Computed values

LAK on r²SCAN geometries predicts that an In atom (neighbours O at 2.05, 2.15, 2.16, 2.17, 2.31 and 2.42 Å; nearest metal Zn at 3.13 Å; 4.06 Å from the defect) at an O vacancy (charge +1; the missing O was bonded to 3 Ga; nearest metals Ga at 1.8 Å, Ga at 1.8 Å, Ga at 2.4 Å, Ga at 3.3 Å and Zn at 3.4 Å) in amorphous mixed oxide of indium, gallium and zinc in the atomic proportions 1:2:1 (remark: a learned potential made the glass; this form is never the stable one in HSE06) has a s-channel spin population in the atom's projector augmented-wave sphere of 0.000 electrons, a p spin population ρ_p inside the atom's PAW sphere of 0.000 electrons and a d-orbital spin population in the atom's PAW sphere of 0.000 electrons.
r²SCAN ΔSCF on HSE06 geometries predicts that a Hf atom (bonded to 6 O at 1.93 to 2.31 Å; 2.0 Å from the defect's centre; 1.4 Å into the orthorhombic Hf0.5Zr0.5O2 from the interface) at an O vacancy (charge 0; 1.8 Å into the orthorhombic Hf0.5Zr0.5O2 from the interface) in a stack of orthorhombic Hf0.5Zr0.5O2(100) on amorphous SiO2 (remark: atoms' shifts narrowly missed their lab check; one small model of the interface; the alloy is an ordered stand-in; the frozen core made Hf's shifts 21% too large in test molecules) has a core-level Hf 4f binding-energy shift (relative to the mean line inside the orthorhombic Hf0.5Zr0.5O2 without the defect) of -0.66 eV.
r²SCAN ΔSCF on r²SCAN+rVV10 geometries predicts that an F atom (bonded to Si of the surface) of reacted MoF6 (split into F5Mo (on N) and F (on Si)) on amorphous Si3N4 with 4.3 NH2 and 4.3 NH per nm² (coverage 0.86 per nm²) (remark: not checked against measurements; one small patch, and a learned potential made the glass; the surface is metastable, as it has a lower form; other products may be lower) has a ΔE_B(F 1s) relative to Mo-bonded F in MoF6 gas of -2.90 eV, an initial-state contribution to the F 1s core-level shift relative to F bonded to Mo in gas-phase MoF6 of -2.70 eV and a screening contribution to the F 1s binding energy shift with respect to F bound to Mo in gaseous MoF6 of -0.20 eV.
RPBE//r²SCAN+rVV10 predicts that the etch step (*Ge)(*GeH)(*Si)SiH + HF(g) → (*Ge)(*Si)SiHF + *GeH2 (HF breaking the Si-Ge dimer bond) on Si0.5Ge0.5(100)-(2×1), with one H on each dimer atom (at a site where one Si atom starts bonded to H at 1.49, Si at 2.36, Ge at 2.40, Ge at 2.45 Å, 1.22 nm² cell) (remark: r2SCAN+rVV10 missed its lab check on barriers; one random arrangement of the alloy) has a reaction barrier with respect to the adsorbed reactant of 1.39 eV, a transition state energy with respect to the separated reactants of 1.43 eV, a barrier height for the reverse reaction of 2.14 eV and an overall activation energy, taken as the largest climb from any state to a later one of 1.43 eV.
r2SCAN predicts that cubic Ir (space group No. 225) (under a constant hydrostatic pressure of 8 GPa, in shear on (111) along [11-2], other stresses relaxed, stress and strain counted from the hydrostatic state) (remark: past the first instability in r2SCAN) has a length of the most stretched Ir–Ir bond at 12.2% shear strain of 2.875 Å, a length of the most stretched Ir–Ir bond at 14% shear strain of 2.905 Å, a length of the most stretched Ir–Ir bond at 15.2% shear strain of 2.928 Å, a length of the most stretched Ir–Ir bond at 17.5% shear strain of 2.970 Å and a length of the most stretched Ir–Ir bond at 21% shear strain of 3.041 Å.
PBEsol predicts that substitutional Zr (Zr_Rh) in cubic Rh (space group No. 225) (remark: this method missed its lab check) has a relaxation volume ΔV_rel of 5.9 Å3, a slope of the defect formation energy versus biaxial strain in the (111) plane (tensile positive) of -162 meV/% and a strain derivative of the defect formation energy under uniaxial tension along [100] of -43 meV/%.
transition-state theory on r²SCAN+rVV10 predicts that RuO4 adsorbed on a full inhibitor layer of benzotriazole (bound by benzotriazole → C6H4N3* + ½ H2; 4.7 per nm²) on bare Cu(111) surface (1.48 nm² cell, gas at 10 Pa) (remark: not checked against measurements; it binds more strongly between the inhibitors; the adsorbed precursor is ionized, so this holds only at about one per cell; with estimated vibrations) has a log10 of the fractional coverage of physisorbed or chemisorbed intact molecules in equilibrium with the gas at 250 °C, not counting reactions of -5.0.
transition-state theory on HSE06-D3(BJ)//r²SCAN+rVV10 predicts that dichlorobis(cyclopentadienyl)hafnium adsorbed on a full inhibitor layer of (dimethylamino)trimethylsilane (bound by SiMe3(NMe2) + H* → SiC3H9* + C2H7N; 2.8 per nm²), less one molecule per cell, on amorphous SiO2 with 4.1 OH/nm² (1.45 nm² cell, gas at 10 Pa) (remark: not checked against measurements; one patch of a glass that a learned potential made; the slab has a lower form; with estimated vibrations) has a log10 of the fractional coverage of physisorbed or chemisorbed intact molecules in equilibrium with the gas at 250 °C, not counting reactions of -5.5.
ωB97M-V/SMD//B3LYP-D4 with no outer waters gives the aqueous ligand substitution [RuOF3(OH)(H2O)] + HF → [RuOF4(H2O)] + H2O (remark: not checked against measurements, and ωB97M-V/SMD's mean absolute error on binding constants is 8.1 log units) a log_10 K (25 °C) of -6.9 and a standard-state reaction Gibbs free energy (25 °C) of 39.1 kJ mol⁻¹.
rev-vdW-DF2//PBE0-D3(BJ) predicts that the gas-phase reaction Ta((CH3)3CN)(N(CH3)2)3 → Ta(N(CH3)2)3 + (CH3)3CN (remark: not checked against measurements; a species has a lower, rearranged form) has a heat of reaction, ΔH, at 298 K of 587.0 kJ mol⁻¹.
r²SCAN+rVV10 gives clean c-TaN(100) substrate, distorted, after RuO4 adsorption (coverage 0.65 per nm², intact) (remark: partly dissociated, with a bond stretched by over 18%; the thin slab distorts; the surface is metastable, as it has a lower form; a bond of the surface opens) a shortest bond from adsorbate Ru to surface N of 2.56 Å, a shortest bond from adsorbate O to surface Ta of 1.81 Å and a largest change in d(Ru–O) from the free to the adsorbed molecule of 0.389 Å.
rev-vdW-DF2 predicts that monoclinic ZrO2 (space group P21/c) has an energy change on transforming this structure into a Pnma polymorph of 0.027 eV atom⁻¹ and an energy change on transforming this structure into a Pbca polymorph of 0.009 eV atom⁻¹.